Sr3Ga4O9 [P-1], electrons by r2SCAN with spin–orbit coupling => 600 K Seebeck coefficient when doped to 1e+18 carriers per cubic centimeter -461 μV/K, 600 K Seebeck coefficient when doped to 1e+19 carriers per cubic centimeter -266 μV/K, 600 K Seebeck coefficient when doped to 1e+20 carriers per cubic centimeter -102 μV/K
LuSBr [Pmmn, no. 59], electrons by HSE06 with spin–orbit coupling => 600 K Seebeck coefficient when doped to 1e+18 carriers per cubic centimeter -672 μV/K, 600 K Seebeck coefficient when doped to 1e+19 carriers per cubic centimeter -476 μV/K, 600 K Seebeck coefficient when doped to 1e+20 carriers per cubic centimeter -290 μV/K, 600 K Seebeck coefficient when doped to 1e+21 carriers per cubic centimeter -138 μV/K